{"formula": "Fe3NiAl4", "sg": "P4/mmm, No. 123", "xc": "r2SCAN", "log moment slope with log volume": 0.96, "hydrostatic bulk modulus [GPa]": 142}
{"formula": "Sr3BiO6", "sg": "R-3, No. 148", "xc": "r2SCAN", "log moment slope with log volume": 0.16, "hydrostatic bulk modulus [GPa]": 80.1}
{"formula": "Ba3Fe2ScO8", "sg": "P2/c, No. 13", "xc": "r²SCAN+U", "log moment slope with log volume": 0.09, "hydrostatic bulk modulus [GPa]": 87.8}
{"formula": "YCo5P3", "sg": "Pnma, No. 62", "xc": "r2SCAN", "log moment slope with log volume": 2.47, "hydrostatic bulk modulus [GPa]": 197}
{"formula": "TiV5Ru6", "sg": "Immm, No. 71", "xc": "r2SCAN", "log moment slope with log volume": 3.47, "hydrostatic bulk modulus [GPa]": 247}
{"formula": "CuMgCoF6", "sg": "C2/c", "xc": "r²SCAN+U", "log moment slope with log volume": 0.14, "hydrostatic bulk modulus [GPa]": 88.7}
{"formula": "Gd6FeBi2", "sg": "P-62m, No. 189", "xc": "r²SCAN+rVV10", "log moment slope with log volume": 0.05, "hydrostatic bulk modulus [GPa]": 56.9}
{"formula": "CeNiGa2", "sg": "Cmmm", "xc": "r2SCAN", "log moment slope with log volume": 1.46, "hydrostatic bulk modulus [GPa]": 85.6}
{"formula": "Ta5VW4", "sg": "P4/mmm, No. 123", "xc": "r2SCAN", "log moment slope with log volume": 4.88, "hydrostatic bulk modulus [GPa]": 229}
{"formula": "Cr3Ni2Rh3", "sg": "Immm", "xc": "r2SCAN", "log moment slope with log volume": 1.25, "hydrostatic bulk modulus [GPa]": 196}
{"formula": "TiMnFeSb", "sg": "F-43m, No. 216", "xc": "r2SCAN", "log moment slope with log volume": 1.08, "hydrostatic bulk modulus [GPa]": 115}
{"formula": "LaCrB4", "sg": "Pbam", "xc": "r2SCAN", "log moment slope with log volume": 1.65, "hydrostatic bulk modulus [GPa]": 177}